DFT results

Within r2SCAN+rVV10, the reaction HfCl4 → HfCl3* + Cl* at a full inhibitor layer of 1,2,4-triazole (bound by triazole → C2H3N3*; 2.7 per nm²), less one molecule per cell, on bare W(110) slab (supercell area of 1.48 nm²) (remark: not checked against measurements) is found to have an adsorbed-product state energy with respect to the isolated reactants of -3.28 eV.
the gas-phase dissociative electron attachment e⁻ + Al(nPr)Cl2 → AlCl2 + nPr⁻ was studied in CCSD(T)//ωB97X-D3(BJ) (remark: not checked against measurements), where its minimum energy thermochemically required for the reaction at 0 K equals 3.42 eV.
Within ωB97X-D3(BJ), an intermediate of the gas-phase reaction HN(CH3)2 + Si(OH)(OSiH3)3 → H2O + Si(OSiH3)3(N(CH3)2) (singlet, whose only reacting bonds are the old H-N and the new Si-N; second reactant: a molecular model of a lone silanol; surface modeled: silica) is found to have an entropy difference ΔS vs. free reactants (298 K, 1 bar) of -221.7 J/(mol K) and a Σq_Hirshfeld (atoms of reactant 1) of 0.40 e.
Within r2SCAN + spin-orbit coupling, L12 NbRu3 [Pm-3m] (r2SCAN structure) is found to have a v_F (Fermi-surface average) of 6.32 ×10⁵ m/s.